Computed values

hexagonal La2O3 (space group P-3m1), N on O's site next to interstitial H, charge +1, spin 1/2, on the O site with 6 La at a mean 2.73 Å, about C1 symmetry, nucleus: La with 6 O at 2.28 to 2.69 Å, 1 H at 2.52 Å and 1 N at 2.91 Å, 2.91 Å from the atom with the most spin
functional: HSE06
remark: this charge is never the stable one; the isotropic part lacks core polarization
lanthanum-139 principal hyperfine constant closest to zero: -8.25 MHz
principal ¹³⁹La hyperfine coupling of second-largest magnitude: -8.76 MHz
eigenvalue of the ¹³⁹La hyperfine interaction tensor with the largest absolute value: 25.1 MHz